First-principles data

Calculations on a substitutional Cd impurity at the Lu site in orthorhombic Lu₂O₇TaY [Cmcm, orthorhombic] (site fraction 1/8) with CAM-B3LYP (remark: doubtful) yield a computed widest DOS gap near the Fermi level EF of 4.882 eV.
With r2SCAN, we obtain for Mg2GaAl3O8 [R3m] a computed widest DOS gap near the Fermi level EF of 4.343 eV and a computed gap between the highest occupied and lowest unoccupied levels of 4.343 eV.